With r²SCAN with semicore states, we obtain for a Zn atom (bonded to 4 O at 1.93 to 2.04 Å) in a-InGaZnO4 model prepared by cooling at 270 K/ps (defect-free quenched configuration #1) (remark: such values missed their lab check; a learned potential made the glass) a quadrupole coupling C_Q of ⁶⁷Zn of -23.5 MHz.

With r²SCAN+SOC, we obtain for orthorhombic Sn3Au3K (Pmmn) (r2SCAN-optimized geometry with lattice parameters a < b < c) a mean Fermi velocity of 6.98 ×10⁵ m/s.

With r²SCAN + one-dimensional multiphonon theory with HSE06 coupling, we obtain for substitutional Be on the Hf site (BeHf) in monoclinic hafnium oxide (net spin moment: 0 μB for charge 0, 1 μB for charge -1, metastable defect configuration for charge -1) (remark: it has rearranged away from the named sites; the same atoms are lower as another defect; one charge is never the lowest (negative U); the carrier changes its orbital on the way; one vibration describes it poorly; the host also self-traps holes; from an extrapolated curve; other routes probably dominate; such values missed their lab check badly, and real capture can be far faster) a direct multiphonon capture cross-section at 300 K (hole capture at charge -1) of 3e-24 cm².

Calculations on the elementary step *SiH3F → *SiH2F + *H on the Si/Ti-terminated (131) facet of TiSi2 (C54 structure, a < b < c) with rev-vdW-DF2 yield a Si-H distance in the transition state (breaking bond) of 2.05 Å, a magnitude of the transition state's imaginary frequency (rigid slab) of 549 cm-1, a net Bader charge on the adsorbate in the transition state of -0.80 e and a zero-point correction to the forward barrier of -0.08 eV.

With r²SCAN+rVV10//rev-vdW-DF2, we obtain for CH3NH* → CH2NH* + H* on Ir(111) (remark: the same calculation in rev-vdW-DF2 missed its lab check) an activation barrier from the adsorbed reactant of 0.50 eV.

Calculations on scandium replacing aluminum paired with a vacancy of nitrogen at the 180-degree domain wall on (10-10) in wurtzite AlN (IDB* zigzag wall, q = +1, defect sites (0.333, 0.667, 0) and (0.667, 0.333, 0) in the paraelectric reference cell, 93 Å² of wall per defect, wall kept planar as it moves) with HSE06 on r²SCAN+rVV10 geometries (remark: not checked against measurements) yield a barrier for the same area of wall without the defect of 3.071 eV.

With harmonic transition-state theory on rev-vdW-DF2, we obtain for the reaction Ru(CH2CHCH2)* → Ru(CH2CHCH)* + H* on Ru(0001) (remark: this method missed its lab check on barriers) a log10 of the forward rate constant in s⁻¹ (200 °C) of 9.9, a log10 of the forward rate constant in s⁻¹ (300 °C) of 10.2, a log10 of the forward rate constant in s⁻¹ (400 °C) of 10.5 and a log10 of the backward rate constant in s⁻¹ (300 °C, per site at unit coverages) of 7.6.

With r²SCAN+rVV10, we obtain for the band of the O-H stretch of OH bonded to Si (2 modes per cell) at the reacting site before the step O-H* + SiH2I2 → O-SiH2I* + HI on α-cristobalite SiO2(101) with 4.9 single silanols per nm² (1.6 nm² cell) a mean length of the stretching bonds of 0.964 Å and a Cartesian force constant between the bond's two atoms (along the bond) of 48.9 eV/Å².

With TASK on r²SCAN geometries, we obtain for In2O3 (Ia-3) with La on 6.25% of the In sites (1.9×10²¹ cm⁻³) (periodic array of neutral dopants, site beside 6 O, at the undoped r2SCAN lattice, site symmetry 2, no spin-orbit coupling) (remark: not checked against measurements; another form is close in energy, and other methods may prefer it) a number of free carriers per dopant in the host's bands of 0.00.

With harmonic transition-state theory on r²SCAN+rVV10//rev-vdW-DF2, we obtain for Si2Cl6_ads → 2 SiCl3_ads on TiSi(210) (Si termination, b < c < a) (remark: the same calculation in rev-vdW-DF2 missed its lab check on barriers; DFT didn't follow the whole path) a log10 of the forward rate constant in s⁻¹ (200 °C) of 5.7, a log10 of the forward rate constant in s⁻¹ (300 °C) of 7.0, a log10 of the forward rate constant in s⁻¹ (400 °C) of 7.8, a log10 of the backward rate constant in s⁻¹ (300 °C, per site at unit coverages) of -11.2 and a log10 of the reaction probability per collision from the gas (300 °C) of -2.2.

Calculations on C2H6 at the mono-H-terminated Si(110) surface, one H per topmost Si (molecularly adsorbed at 0.80 per nm²) with r²SCAN+rVV10 yield a deformation energy of the surface of 0.00 eV, a deformation energy of the adsorbate of 0.00 eV, an interaction energy of the deformed adsorbate and surface of -0.17 eV and a nonlocal dispersion term of the adsorption energy of -0.12 eV.

Calculations on P63mc GaN containing 1.2×10²¹ cm⁻³ of Be_Ga substitutional defects (2.78% of Ga sites) (regularly spaced neutral dopants, constrained to the pristine r2SCAN cell, no SO coupling) with HSE06 on r²SCAN geometries (remark: not checked against measurements) yield a shift of the valence band edge on doping (aligned at the host's cores) of 0.150 eV, a spectral weight kept by the valence band edge of 96 %, a share of the valence band edge on Be of 0.5 %, a shift of the conduction band edge on doping (aligned at the host's cores) of 0.084 eV, a spectral weight kept by the conduction band edge of 100 % and a share of the conduction band edge on Be of 0.4 %.